DFT results

tetragonal NaMg$_{2}$AlS$_{4}$ in I-42m, tetragonal | HSE06 hybrid DFT (remark: doubtful) | hole mass (harmonic mean over directions) 1.818 m_e